Simulation summary

Na3LiH4 [Pm-3m]; r²SCAN+D4 (remark: doubtful: the cell and its end members may not have kept one structure); mixing energy relative to LiH and NaH in the Fm-3m structure: 41.28 meV atom⁻¹